First-principles data

formula & case & functional & remark & 0 K thermochemical threshold energy [eV] \\
\hline
gas-phase dissociative ionization e⁻ + SiH2(OtBu) → SiH2 + OtBu⁺ (rearranged) + 2 e⁻ & - & r2SCAN-D4//ωB97X-D3(BJ) & not checked against measurements & 9.84 \\
gas-phase dissociative electron attachment e⁻ + PMe2Ph → PMePh⁻ + CH3 & - & ωB97M-V//ωB97X-D3(BJ) & not checked against measurements & 1.77 \\
gas-phase ion-pair formation e⁻ + CH2=CMeCOOMe → CH3C(CH2)CO⁺ + OCH3⁻ + e⁻ & parent molecule: methyl methacrylate & CCSD(T)//ωB97X-D3(BJ) & not checked against measurements & 9.40 \\
the gas-phase dissociative ionization e⁻ + AlCl(PH3) → Al(PH3)⁺ + Cl + 2 e⁻ & - & B2GP-PLYP-D3(BJ)//ωB97X-D3(BJ) & not checked against measurements & 10.27 \\
the gas-phase dissociative electron attachment e⁻ + SF5Br → SF4Br + F⁻ & - & r2SCAN-D4//ωB97X-D3(BJ) & not checked against measurements; a species has a lower, rearranged form & 0.81 \\
gas-phase dissociative electron attachment e⁻ + ReMe4 → ReMe3⁻ + CH3 & - & r2SCAN-D4//ωB97X-D3(BJ) & not checked against measurements & 2.26 \\
gas-phase ion-pair dissociation e⁻ + ZrF$_3$(OH) → ZrF$_2$(OH)⁺ + F⁻ + e⁻ & - & r2SCAN-D4//ωB97X-D3(BJ) & not checked against measurements & 10.70 \\
gas-phase DEA channel RuI(CO)$_4$ + e⁻ → RuI(CO)$_3$⁻ + CO & - & ωB97M-V//ωB97X-D3(BJ) & not checked against measurements & -1.67 \\